{"compound": "NaAcTe2", "system": "(11-20) film, about 9 Å thick ({110} on the underlying cubic axes)", "method": "HSEsol", "calculated smallest direct gap [eV]": 2.355}
{"compound": "strontium tungstate (SrWO4)", "space_group": "#15", "system": "Ni at the W position, 1 in 4", "method": "HSE06 hybrid DFT", "calculated widest gap near the Fermi level [eV]": 2.061, "calculated gap between filled and empty levels [eV]": 1.607, "net spin moment of the cell [μB]": 4, "largest spin moment on one atom [μB]": 1.186}
{"compound": "ordered Li2Te0.75S0.25", "space_group": "#221", "method": "DFT (PBEsol)", "density [g/cm³]": 3.195, "mean distance to the nearest neighbour [Å]": 2.615, "lattice constant a [Å]": 6.253, "mean distance from S to its 8 nearest neighbours [Å]": 2.568, "mean distance from Te to its 8 nearest neighbours [Å]": 2.757}
{"compound": "CoBaSe2O8", "space_group": "#148", "system": "S at the O position (4-fold site), 1 in 24", "method": "PBEsol+DMFT", "largest lasting moment of a d shell in the paramagnet [μB]": 2.865, "largest instantaneous moment of a d shell [μB]": 2.892}
{"compound": "Zn5Co6Hf", "system": "(010)-cut slab, about 12 Å thick ({110} on the underlying cubic axes)", "method": "HISS", "calculated band gap [eV]": 0.00}
{"compound": "AlGa3As3Sb", "space_group": "#160", "system": "(11-20)-oriented surface, 10.2 Å film", "method": "HSEsol", "calculated band gap [eV]": 1.11}
{"compound": "BaSiO3", "space_group": "P212121", "system": "(001) surface, 6.2 Å film", "method": "PET-MAD-S 1.6 (machine-learned potential)", "surface energy [J/m2]": 0.52}
{"compound": "InGa2P2Sb", "space_group": "Imm2", "system": "(010) surface, 8.2 Å film", "method": "HSE06 hybrid DFT", "electron affinity [eV]": 3.85}
{"compound": "BaPt3", "space_group": "R-3m", "method": "optPBE-vdW", "density of states within about 0.2 eV of the Fermi level [states/eV per atom]": 0.527}
{"compound": "Pb3Sn4GeSe2Te6", "space_group": "#6", "method": "PET-MAD-S 1.6 (machine-learned potential)", "shear modulus (Hill average) [GPa]": 15.15, "Young's modulus (Hill average) [GPa]": 37.88, "highest zone-centre vibration of the computed cell [cm⁻¹]": 163.2, "energy of mixing from Sn2Ge2SeTe3 and Sn2Pb2SeTe3 in the R3m structure [meV/atom]": 9.073, "Poisson's ratio (Hill average)": 0.250, "longitudinal speed of sound in a polycrystal [km/s]": 2.600}
{"compound": "Cu3Sr5", "space_group": "#69", "system": "neutral missing Cu atom (8-fold site), 32-atom cell, Cu-rich", "method": "r2SCAN+SOC", "remark": "doubtful: it includes the strain energy of another functional's geometry", "formation energy [eV]": 0.27}
{"compound": "YRhPdIn", "space_group": "F-43m", "system": "(110) surface, 7.0 Å film", "method": "r2SCAN meta-GGA", "work function [eV]": 3.71}